First-principles data

Calculations on Mn₂Pt₃Ga (space group C2/m) with r²SCAN yield a density of states at the Fermi level of 0.24 per eV per atom.
Calculations on MgRuGe₂ (space group Cmcm) with r²SCAN yield a real relative permittivity (n² − k²) at 633 nm of 13 and an imaginary relative permittivity (2nk) at 633 nm of 18.